hybrid DFT (HSE06) predicts that ordered In0.5Ga0.5AlO3 in No. 15 has an atomic volume of 11.6 A^3/atom.

hybrid DFT (HSE06) gives a Pd2B(110) slab in No. 58 (slab thickness = 13.8 Å) a calculated energy gap of 0.00 eV.

r2SCAN+SOC gives a Ba2PdSn6(10-10) slab in No. 164 (slab thickness = 17.8 Å) a surface energy σ of 0.37 J m-2.

hybrid DFT (HSE06) gives a substitutional In impurity at the Zn site in ordered Mg2.5Zn0.5Ga in No. 194 (substitution level 1/6) (remark: doubtful) a DOS within ~0.4 eV of EF of 0.235 states/eV per atom.

hybrid DFT (HSE06) predicts that ZrTi6Ge4 in No. 166 has a DOS within ~0.4 eV of EF of 0.668 states/eV per atom.

HSEsol gives P substituting for S (site 1 of 3) in PdNb2S6 in C2/m (1 in 18) a DOS within ~0.4 eV of EF of 0.094 states/eV per atom.

PET-OMAD-S (machine-learned potential) predicts that ZnCu3S4 in No. 215 has an isotropic aggregate VS of 1.855 km s⁻¹ and a ΘD (elastic) of 241.7 K.

hybrid DFT (HSE06) gives ordered In0.25Ga0.75P0.75As0.25 in No. 38 a calculated widest band gap in the vicinity of the Fermi level of 1.759 eV and a calculated highest occupied to lowest unoccupied eigenvalue gap of 1.759 eV.